{"formula": "zincite (ZnO)", "case": "N_{i} defect", "xc": "DFT (r2SCAN)", "QTAIM charge of the N atom with the defect in the +1 charge state [e]": -0.19, "QTAIM charge of the N atom with the defect in the 0 charge state [e]": -0.51}
{"formula": "alpha-Al2O3", "sg": "R-3c", "case": "N on O's site", "xc": "DFT (r2SCAN)", "remark": "this charge state isn't settled", "QTAIM charge of the N atom with the defect in the +5 charge state [e]": 0.54, "QTAIM charge of the N atom with the defect in the +4 charge state [e]": 0.14, "QTAIM charge of the N atom with the defect in the +1 charge state [e]": -1.18, "QTAIM charge of the N atom with the defect in the 0 charge state [e]": -1.77, "QTAIM charge of the N atom with the defect in the -1 charge state [e]": -2.44}
{"formula": "interstitial N in an Mo(110)-electroded amorphous SiO2 stack with an areal O excess of 1.8 nm⁻²", "case": "outer atomic plane of the electrode at interface 1, 8.9·10¹³ per square centimeter", "xc": "LAK", "remark": "one site in one model", "net Bader charge of the N atom [e]": -1.49}
{"formula": "interstitial N in a Ti3AlC(001)/m-HfO2(001)/Ti3AlC(001) stack", "case": "outer atomic plane of the electrode at interface 1, 7.5·10¹³ per square centimeter", "xc": "LAK", "remark": "one site in one model", "net Bader charge of the N atom [e]": -2.24}
{"formula": "hexagonal La2O3", "case": "N_{i} defect", "xc": "DFT (r2SCAN)", "remark": "the guest may have taken a host atom's site", "QTAIM charge of the N atom with the defect in the -3 charge state [e]": -1.83}
{"formula": "MgAl2O4 spinel", "sg": "Fd-3m", "case": "N_{O} defect", "xc": "DFT (r2SCAN)", "QTAIM charge of the N atom with the defect in the +4 charge state [e]": 0.01, "QTAIM charge of the N atom with the defect in the +3 charge state [e]": -0.45, "QTAIM charge of the N atom with the defect in the +2 charge state [e]": -0.77, "QTAIM charge of the N atom with the defect in the +1 charge state [e]": -1.13, "QTAIM charge of the N atom with the defect in the 0 charge state [e]": -1.81, "QTAIM charge of the N atom with the defect in the -1 charge state [e]": -2.43}
{"formula": "anatase TiO2", "case": "N_{i} defect", "xc": "DFT (r2SCAN)", "remark": "this charge state isn't settled", "QTAIM charge of the N atom with the defect in the +5 charge state [e]": 0.92, "QTAIM charge of the N atom with the defect in the +3 charge state [e]": 0.58, "QTAIM charge of the N atom with the defect in the +2 charge state [e]": 0.27, "QTAIM charge of the N atom with the defect in the -1 charge state [e]": -0.70}
{"formula": "zinc-blende AlP", "sg": "F-43m", "case": "N_{i} defect", "xc": "DFT (r2SCAN)", "remark": "this charge state isn't settled", "QTAIM charge of the N atom with the defect in the +1 charge state [e]": -2.26}
{"formula": "B4C", "sg": "Cm", "case": "N_{i} defect", "xc": "DFT (r2SCAN)", "QTAIM charge of the N atom with the defect in the 0 charge state [e]": -1.97, "QTAIM charge of the N atom with the defect in the -1 charge state [e]": -2.29}
{"formula": "zinc-blende BP", "case": "N_{i} defect", "xc": "DFT (r2SCAN)", "QTAIM charge of the N atom with the defect in the +1 charge state [e]": -2.31, "QTAIM charge of the N atom with the defect in the -1 charge state [e]": -2.09}
{"formula": "CuAu-ordered GaAlAs2", "sg": "P-4m2", "case": "interstitial N, an ordered alloy", "xc": "DFT (r2SCAN)", "QTAIM charge of the N atom with the defect in the +1 charge state [e]": -1.98, "QTAIM charge of the N atom with the defect in the 0 charge state [e]": -2.00, "QTAIM charge of the N atom with the defect in the -1 charge state [e]": -2.00}
{"formula": "ordered InAs0.25P0.75", "sg": "P-43m", "case": "N_{i} defect, ordered alloy", "xc": "r2SCAN+rVV10", "remark": "this charge state isn't settled", "QTAIM charge of the N atom with the defect in the +1 charge state [e]": -1.66}
{"formula": "ferroelectric orthorhombic ZrO2", "case": "N_{i} defect", "xc": "DFT (r2SCAN)", "QTAIM charge of the N atom with the defect in the +3 charge state [e]": 0.33, "QTAIM charge of the N atom with the defect in the +1 charge state [e]": -0.22, "QTAIM charge of the N atom with the defect in the 0 charge state [e]": -0.52, "QTAIM charge of the N atom with the defect in the -1 charge state [e]": -0.89, "QTAIM charge of the N atom with the defect in the -3 charge state [e]": -1.56}
{"formula": "ferroelectric LiTaO3", "sg": "R3c", "case": "interstitial N", "xc": "DFT (r2SCAN)", "QTAIM charge of the N atom with the defect in the +3 charge state [e]": 0.51, "QTAIM charge of the N atom with the defect in the +2 charge state [e]": 0.22, "QTAIM charge of the N atom with the defect in the 0 charge state [e]": -0.53, "QTAIM charge of the N atom with the defect in the -1 charge state [e]": -0.86, "QTAIM charge of the N atom with the defect in the -3 charge state [e]": -1.64}
{"formula": "H-covered (000-1) face of 4H-SiC", "case": "neutral N atom on C's site, 0.98 nm² surface cell", "xc": "r2SCAN+rVV10", "Bader charge of the N atom (in the third atomic layer) [e]": -2.38, "Bader charge of the N atom (in the fifth atomic layer) [e]": -2.39, "Bader charge of the N atom (in the top atomic layer, without that site's H) [e]": -2.38}
{"formula": "ordered Ge0.25Si0.75", "sg": "P-4m2", "case": "N_{Ge} defect, ordered alloy", "xc": "DFT (r2SCAN)", "remark": "may be far off, from a poor partition", "QTAIM charge of the N atom with the defect in the +1 charge state [e]": -2.16, "QTAIM charge of the N atom with the defect in the 0 charge state [e]": -2.27, "QTAIM charge of the N atom with the defect in the -1 charge state [e]": -2.29}